DFT results

* isolated neutral Si–As diatomic system, lowest state identified, atoms colliding head-on, vs. initial relative kinetic energy: scalar-relativistic PBE0 (remark: not checked against measurements) r_min at 1000 eV 0.4868 angstrom, r_min at 3000 eV 0.3215 angstrom
* orthorhombic antipolar Hf0.5Zr0.5O2 (space group No. 61, Pbca) containing calcium on 3.12% of its cation sites and charge-balancing oxygen vacancies on 1.56% of its O sites, εxx = εyy = 0% referred to the polar phase's (001) plane, this phase's own lowest-energy orientation, one SQS realization, Zr16Hf15CaO63: r2SCAN+rVV10 effective coordination number of calcium 6.0, average bond length of Ca 2.306 angstrom, effective coordination number of hafnium 6.7, average bond length of Hf 2.131 angstrom, effective coordination number of zirconium 6.7, average bond length of Zr 2.150 angstrom